- Fe2Al in P-3m1, (0001) surface, 7.6 Å film: HSE06 net moment 1.8 μB/atom
- Ga₅N₃As₂ in C2: PBEsol volume 15 Å³/atom
- CaSb₂F₁₂ in P-1: rVV10 mean electron mass 0.89 m_e
- MgY₂Cu₂ in P4/mbm: HSE06 density of states within about 0.4 eV of the Fermi level 0.740 states/eV per atom
- WMo₂Se₂Te₄ in P-6m2, vanadium incorporated on the tungsten sublattice, 1 in 4: PBEsol (remark: doubtful: it includes the strain energy of another functional's geometry) substitution energy -0.6 eV
- Zn₄B₆O₁₃ in I-43m, copper incorporated on the zinc sublattice (CuZn), 1 in 8: r²SCAN net spin moment of the cell 1 μB, largest spin moment on one atom 0.691 μB
- Pb₅MgTeSe₃S₂ in I4mm: PBEsol volume 27 Å³/atom
- AlCl₃, lead incorporated on the aluminum sublattice (PbAl) in a sheet, 1 in 8: mBEEF theoretical widest gap near the Fermi level 4.750 eV, theoretical gap between filled and empty levels 0.274 eV
- Ga₃Al₅N₄P₄ in Pm, neutral nitrogen vacancy defect (VN) (next to 2 Al and 2 Ga), 32-atom cell, from the pure elements: r²SCAN defect formation energy 3.2 eV
- AlAs, neutral aluminum vacancy defect (VAl), 54-atom cell: rVV10 (remark: doubtful: the moment doesn't fit the electron count, so bands are partly filled on this k-mesh) theoretical widest gap near the Fermi level 1.068 eV, theoretical gap between filled and empty levels 0.000 eV; vs experimental value: undoped AlAs (F-43m): band gap = 2.17 eV (298 K)
- Ni₈Cu₃ in C2/m: optPBE-vdW (remark: doubtful: it includes the strain energy of another functional's geometry) energy of formation 0.1 eV/atom
- Nb₂Rh₃Ni₃ in Pmmm: r²SCAN+rVV10 density of states within about 0.4 eV of the Fermi level 0.596 states/eV per atom
- Sc₃Ru₂NiSn₃(10-10) slab in P-62m, 6.4 Å film: PBEsol density of states within about 0.2 eV of the Fermi level 0.934 states/eV per atom
- La₇In in Fm-3m, neutral lanthanum vacancy defect (VLa) (next to 2 In and 10 La), 32-atom cell, La-rich: mBEEF (remark: doubtful: it includes the strain energy of another functional's geometry) defect formation energy 1.4 eV
- AuGaSe₂ in I-42m: HSE06 volume 27 Å³/atom
- K₂VBr₆(001) slab in C2/m, 11.8 Å film: r²SCAN+D3(BJ)-ATM surface energy 0.1 J/m2
- Pr₂Pt₂In, thin (100)-oriented layer, about 8 Å thick, with La for the outermost Pr: PBEsol work function 2.8 eV
- CaNiN in P4₂/mmc, carbon incorporated on the nitrogen sublattice (CN), 1 in 8: LDA density of states within about 0.4 eV of the Fermi level 0.462 states/eV per atom
- In₂Ga₂S₃Se₃ in R3, zinc incorporated on the gallium sublattice (ZnGa) (site 2 of 2), 25% Zn: HSE06 theoretical widest gap near the Fermi level 0.224 eV, theoretical gap between filled and empty levels 0.000 eV
- La₃Co₂Si₂N₃(100) slab in I4/mmm, 5.7 Å film: r²SCAN density of states within about 0.2 eV of the Fermi level 0.507 states/eV per atom
- Nb₅Co in P4/mmm: r²SCAN lattice constant a 3.238 Å, lattice constant c 9.531 Å, density 8.700 g/cm³, mean distance to the nearest neighbour 2.767 Å, mean distance from Co to its 8 nearest neighbours 2.708 Å
- Hf₂Zr₂MoC₅ in R3m, neutral zirconium vacancy defect (VZr) (site 2 of 2), 30-atom cell: HSEsol density of states within about 0.4 eV of the Fermi level 0.330 states/eV per atom
- Cs3KCl4 in Cmmm, neutral Cs vacancy (site 2 of 2), 32-atom cell, from the pure elements: r²SCAN defect formation energy 5.8 eV
- Hf₁₅PdN₁₆ in Fmm2: PBEsol density of states within about 0.4 eV of the Fermi level 0.289 states/eV per atom